HSE06 on r²SCAN geometries run on amorphous InGaZnO4 generated with a cooling rate of 3 K/ps, O atom (bonded to 2 In and 1 Ga; 2.64 Å from the defect) at interstitial H (charge +1; as a hydroxyl; nearest metals Ga at 2.3 Å, Ga at 2.6 Å, In at 2.8 Å, In at 3.1 Å and In at 3.1 Å) (remark: such values missed their lab check; a learned potential made the glass) finished: C_Q(¹⁷O) = 5.94 MHz
HSE06 on r²SCAN geometries run on amorphous Ga-Zn oxide (Ga:Zn = 1:5), O atom (bonded to 1 Ga and 3 Zn at 1.87 to 2.03 Å), defect-free, quenched sample 1 (remark: such values missed their lab check; a learned potential made the glass; the sign means little, as η is near 1) finished: C_Q(¹⁷O) = 2.62 MHz